In3PAs2 [I-4m2] by r²SCAN → energy relative to the C2221 ordering 1.566 meV atom⁻¹